1. cesium rubidium tin iodide CsRbSnI₆ (F-43m): TPSS (remark: doubtful: it includes the strain energy of another functional's geometry) alloy formation enthalpy from the Fm-3m parent compounds Cs₂SnI₆ and Rb₂SnI₆ 0.219 meV/atom